First-principles data

Within r²SCAN, cobalt on the gallium sublattice at a threading screw dislocation with b = [0001] in gallium(III) nitride [#186] (Burgers vector b = [0001], ξ ∥ [0001], most stable core structure found, defect spacing of 10.4 Å along the dislocation line) (remark: not checked against measurements) is found to have a charge transition level ε(+1/0) at the dislocation core, relative to the bulk VBM of 1.43 eV, a charge transition level ε(0/-1) at the dislocation core, relative to the bulk VBM of 2.18 eV, a (+1/0) transition level above the bulk valence band maximum for the defect in bulk material of 0.14 eV and a (0/-1) transition level above the bulk valence band maximum for the defect in bulk material of 1.27 eV.
An O atom (bonded to 1 In and 2 Ga at 1.82 to 2.10 Å) (the highest in coupling of 3 such) in In-Ga-Zn oxide (amorphous, 1:2:1 metal atomic ratio) (no defects, quench #5) was studied in HSE06 on r2SCAN geometries (remark: such values missed their lab check; a learned potential made the glass), where its C_Q(¹⁷O) equals 5.82 MHz.
the aqueous conversion of [Hf(C6H6NO6)(OH)(H2O)3] (dodecahedral, singlet, ligand bound by 1 amine N and 3 carboxyl O) to [Hf(C6H6NO6)(OH)(H2O)2] (capped octahedral, singlet, ligand bound by 1 amine N and 3 carboxyl O) (balanced by liquid water; ligand, in any protonation state: nitrilotriacetate) was studied in PBE0-D3(BJ)/SMD//B3LYP-D4 with no outer waters (remark: not checked against measurements), where its standard Gibbs energy change at 25 °C equals -10.8 kJ mol⁻¹.
diffusion of the pair of substitutional S and a vacancy on Si sites along the coincidence interface of tetragonal MoSi2(110) with bcc Ta(110) (matched at 3:7 surface cells, rotated by 24.7°, Ta strained by 1.4% and -3.1%) was studied in r²SCAN (remark: this method missed its lab check; an idealized interface), where its Em along [-111] equals 2.03 eV, its migration barrier in the plane, perpendicular to [-111] equals 2.03 eV, its lowest-direction migration energy relative to bulk equals 0.88 eV and its migration barrier in the easiest direction minus the bulk's, plus the segregation energy equals -0.60 eV.